Calculations on Ta4La2O13 (I4/mmm) with r²SCAN yield a crystallographic density D_x of 8.14 g/cc, a ΔE vs. competing phases of 102 meV atom⁻¹ and a cohesive energy (E_coh) of 7.31 eV per atom.
Calculations on L12 Zn3Ti (without spin polarization) with r²SCAN yield a crystallographic density D_x of 6.95 g/cc, a cohesive energy (E_coh) of 2.49 eV per atom and a N(E_F) of 0.74 per eV per atom.
Calculations on SmHg2Ga2 (I4/mmm) with r²SCAN yield a crystallographic density D_x of 10.64 g/cc, a ΔE vs. competing phases of 83 meV atom⁻¹ and a N(E_F) of 0.25 per eV per atom.
Calculations on KFe2F7 (Cmc21) with r2SCAN+U yield a crystallographic density D_x of 3.21 g/cc and a ΔE vs. competing phases of 20 meV atom⁻¹.
With r2SCAN+rVV10, we obtain for V2Cd2O7 (C2/m) a crystallographic density D_x of 4.78 g/cc, a ΔE vs. competing phases of 6 meV atom⁻¹ and a cohesive energy (E_coh) of 5.15 eV per atom.
Calculations on LaSeCl (P-62m) with PBE yield a crystallographic density D_x of 5.19 g/cc, a ΔE vs. competing phases of 143 meV atom⁻¹ and a cohesive energy (E_coh) of 4.85 eV per atom.
Calculations on Fe3F10 (P-1) with PBE yield a crystallographic density D_x of 3.13 g/cc, a ΔE vs. competing phases of 9 meV atom⁻¹ and a cohesive energy (E_coh) of 4.11 eV per atom.
Calculations on PtYSi (Imm2) with r²SCAN yield a crystallographic density D_x of 9.16 g/cc, a cohesive energy (E_coh) of 6.09 eV per atom and a N(E_F) of 0.598 per eV per atom.
Calculations on W2Mn3Sr3O12 (P1) with r2SCAN+U yield a crystallographic density D_x of 6.53 g/cc and a ΔE vs. competing phases of 37 meV atom⁻¹.
With r2SCAN+rVV10, we obtain for HfF3 (P63/mcm) a crystallographic density D_x of 6.92 g/cc, a ΔE vs. competing phases of 545 meV atom⁻¹, a cohesive energy (E_coh) of 5.65 eV per atom and a N(E_F) of 0.04 per eV per atom.
Experiment gives Te (P3121) a density of 6.25 g/cm³ (hexagonal chains, 298 K) and a cohesive energy of 46 kcal/mol, or 1.99 eV per atom (0 K). With PBE, we obtain for Te-I a crystallographic density D_x of 6.04 g/cc, a ΔE vs. competing phases of 0 meV atom⁻¹ and a cohesive energy (E_coh) of 2.42 eV per atom.
Calculations on CuZnO2 (C2/m) with r²SCAN yield a crystallographic density D_x of 6.67 g/cc and a ΔE vs. competing phases of 89 meV atom⁻¹.
With r²SCAN, we obtain for AgKTe (P6_3/mmc) a crystallographic density D_x of 4.78 g/cc, a ΔE vs. competing phases of -47 meV atom⁻¹ and a cohesive energy (E_coh) of 2.77 eV per atom.
Calculations on Ir3OsYLa (R-3m) with r²SCAN yield a crystallographic density D_x of 14.86 g/cc, a cohesive energy (E_coh) of 6.89 eV per atom and a N(E_F) of 0.743 per eV per atom.
When NiO(OH) (β) is measured, the density is 4.6 g/cm³. With r2SCAN+rVV10, we obtain for beta-NiO(OH) (C2/m) a crystallographic density D_x of 4.65 g/cc, a ΔE vs. competing phases of 26 meV atom⁻¹ and a cohesive energy (E_coh) of 4.33 eV per atom.
Calculations on LaCa2H7 (P3m1) with r²SCAN yield a crystallographic density D_x of 3.00 g/cc, a ΔE vs. competing phases of 28 meV atom⁻¹ and a cohesive energy (E_coh) of 3.10 eV per atom.